Rb2LiScI6 [Fm-3m] was studied in r2SCAN+rVV10, where its mass density equals 4.22 g cm⁻³, its energy relative to competing phases equals 26 meV per atom and its E_coh per atom equals 3.14 eV atom⁻¹.
Within r²SCAN, vanadium dioxide(B) [C2/m] is found to have a mass density of 4.07 g cm⁻³, an energy relative to competing phases of -17 meV per atom, an E_coh per atom of 6.09 eV atom⁻¹ and a density of states at the Fermi level of 0.29 per eV per atom. Measurements on it find a density of 4.05 g/cm³ (VO2(B)). Measurements on VO2 (P21/c) find a cohesive energy of 5.96 eV per atom (heats of formation).
Within GGA-PBE, Np2SbO2 [I4/mmm] is found to have a mass density of 11.08 g cm⁻³, an energy relative to competing phases of -118 meV per atom, an E_coh per atom of 5.93 eV atom⁻¹ and a density of states at the Fermi level of 1.96 per eV per atom.
Within r2SCAN+rVV10, K2RuF6 [P-3m1] is found to have a mass density of 3.83 g cm⁻³, an energy relative to competing phases of -96 meV per atom and an E_coh per atom of 4.17 eV atom⁻¹.
Within r²SCAN, TiVSn [I4/mmm] is found to have a mass density of 6.79 g cm⁻³, an E_coh per atom of 4.41 eV atom⁻¹ and a density of states at the Fermi level of 0.604 per eV per atom.
KNb2O4 [Pmm2] was studied in r²SCAN, where its mass density equals 4.71 g cm⁻³, its energy relative to competing phases equals 34 meV per atom, its E_coh per atom equals 6.17 eV atom⁻¹ and its density of states at the Fermi level equals 0.30 per eV per atom.
Cs2Cd3GeAs4 [C222] was studied in r2SCAN+rVV10, where its mass density equals 5.65 g cm⁻³, its energy relative to competing phases equals 39 meV per atom and its E_coh per atom equals 2.58 eV atom⁻¹.
Within r²SCAN, Ba4Cu3ReO12 [R-3m] is found to have a mass density of 6.95 g cm⁻³, an energy relative to competing phases of 52 meV per atom and an E_coh per atom of 5.02 eV atom⁻¹.
Sc2SnC [P63/mmc] was studied in r²SCAN, where its mass density equals 5.02 g cm⁻³, its energy relative to competing phases equals -38 meV per atom, its E_coh per atom equals 5.52 eV atom⁻¹ and its density of states at the Fermi level equals 0.41 per eV per atom.
Within r2SCAN+U, Rb2MnBr5 [P4/mmm] is found to have a mass density of 3.65 g cm⁻³.
Within r2SCAN+U, CrB2O4 [P21/c] is found to have a mass density of 3.32 g cm⁻³ and an energy relative to competing phases of 52 meV per atom.
Al3PSe3 [C2221] was studied in r²SCAN, where its mass density equals 3.50 g cm⁻³, its energy relative to competing phases equals 5 meV per atom and its E_coh per atom equals 4.03 eV atom⁻¹.